formula & symmetry & method & result \\
\hline
CCl$_{3}$F & Pbca, No. 61 & r²SCAN+rVV10 & distance between the nearest carbon and fluorine atoms 1.34 angstrom; distance between the nearest carbon and chlorine atoms 1.77 angstrom \\
CaHf$_{3}$Zr$_{2}$N$_{6}$ & C2/m, No. 12 & r2SCAN & distance between the nearest hafnium and nitrogen atoms 2.21 angstrom; distance between the nearest zirconium and nitrogen atoms 2.32 angstrom; distance between the nearest calcium and nitrogen atoms 2.39 angstrom \\
RbNp(SO$_{4}$)$_{2}$ & P2$_{1}$/c, No. 14 & r2SCAN & distance between the nearest sulfur and oxygen atoms 1.47 angstrom; distance between the nearest neptunium and oxygen atoms 2.45 angstrom; distance between the nearest rubidium and oxygen atoms 3.03 angstrom \\
Li4GaTaO6 & C2 & r2SCAN & distance between the nearest gallium and oxygen atoms 1.98 angstrom; distance between the nearest tantalum and oxygen atoms 1.99 angstrom; distance between the nearest lithium and oxygen atoms 2.05 angstrom \\
Sc$_{6}$NiGe$_{2}$ & P-62m, No. 189 & r2SCAN & distance between the nearest scandium and nickel atoms 2.65 angstrom; distance between the nearest scandium and germanium atoms 2.84 angstrom \\
LaGdCu$_{2}$O$_{2}$S$_{2}$ & P4mm, No. 99 & r2SCAN & distance between the nearest gadolinium and oxygen atoms 2.26 angstrom; distance between the nearest lanthanum and oxygen atoms 2.35 angstrom; distance between the nearest copper and sulfur atoms 2.38 angstrom \\
InPaGe2O8 & I-4m2 & r2SCAN & distance between the nearest germanium and oxygen atoms 1.74 angstrom; distance between the nearest indium and oxygen atoms 2.20 angstrom; distance between the nearest protactinium and oxygen atoms 2.20 angstrom \\
Ca2CrH6 & Fm-3m & r2SCAN & distance between the nearest chromium and hydrogen atoms 1.71 angstrom; distance between the nearest calcium and hydrogen atoms 2.54 angstrom \\
V$_{3}$MnGa$_{2}$C$_{2}$ & P3m1, No. 156 & r2SCAN & distance between the nearest manganese and carbon atoms 2.00 angstrom; distance between the nearest vanadium and carbon atoms 2.00 angstrom; distance between the nearest manganese and gallium atoms 2.67 angstrom; distance between the nearest vanadium and gallium atoms 2.68 angstrom \\
NaTlTiO3 & C2/c & r2SCAN & distance between the nearest titanium and oxygen atoms 1.78 angstrom; distance between the nearest sodium and oxygen atoms 2.32 angstrom; distance between the nearest thallium and oxygen atoms 2.80 angstrom \\
Y$_{2}$Sc$_{3}$Pd$_{2}$ & C2/m, No. 12 & r2SCAN & distance between the nearest scandium and palladium atoms 2.74 angstrom; distance between the nearest yttrium and palladium atoms 2.98 angstrom \\
GdCrON & Pca2$_{1}$, No. 29 & r2SCAN & distance between the nearest chromium and nitrogen atoms 1.98 angstrom; distance between the nearest chromium and oxygen atoms 2.05 angstrom; distance between the nearest gadolinium and oxygen atoms 2.28 angstrom \\